Calculated properties

According to r²SCAN with semicore states, the 24 Zn atoms in InGaZnO4 in a low-density amorphous state at 5.53 g/cm³ (melt-quench model no. 8, without defects) (remark: such values missed their lab check; a learned potential made the glass) has an absolute zinc-67 quadrupolar coupling C_Q averaged over all zinc atoms of 24.2 MHz, a mean abs(C_Q) of ⁶⁷Zn (20 sites, Zn–O CN = 4) of 24.3 MHz and a mean abs(C_Q) of ⁶⁷Zn (3 sites, Zn–O CN = 5) of 15.4 MHz.
According to r²SCAN+rVV10, HfCl4 on an otherwise clean Cu(111) surface (molecular adsorbate, areal density 1.14 nm⁻²) has a total Bader charge summed over the adsorbate atoms, net of nuclear charge of -0.30 e and a change in work function on adsorption (ΔΦ) of 0.30 eV.
According to r²SCAN + Boltzmann transport (3- and 4-phonon scattering), beta-Si3N4 (space group P6_3/m, #176) (averaged over crystallographic directions) (remark: this method missed its lab check; this method makes the pure crystal's conductivity far too high) has a κph at 300 K for monoisotopic material of 216 W m-1 K-1.
At the r²SCAN+rVV10 level, bis(ethylcyclopentadienyl)ruthenium adsorbed on a full inhibitor layer of 1,3-dimethylimidazol-2-ylidene (bound by IMe → C5H7N2* + ½ H2; 3.8 per nm²) on clean (0001) facet of Ru (surface cell area 1.57 nm²) shows a shortest distance from the molecule's Ru to an inhibitor's H of 3.04 Å, a z(Ru, precursor) − z(top heavy atom, undisturbed layer) of 2.9 Å and a Bader charge of the adsorbate of 0.00 e.